Computed values

Q: What does AM05 give for RuZrNbN2 (R3m)?
A: The near-Fermi-level density of states (DOS, window half-width ≈ 0.2 eV) is 0.563 states/eV per atom.

Q: What does MS-PBEl give for BeCuSn2As4 (I-4)?
A: The near-Fermi-level density of states (DOS, window half-width ≈ 0.2 eV) is 0.373 states/eV per atom.

Task: estimate the DFT (PBEsol) result for AgPt (P4/mmm).
Answer: near-Fermi-level density of states (DOS, window half-width ≈ 0.2 eV) 0.701 states/eV per atom

Task: estimate the r2SCAN meta-GGA result for TiBiO3 (Pm-3m).
Answer: near-Fermi-level density of states (DOS, window half-width ≈ 0.2 eV) 0.473 states/eV per atom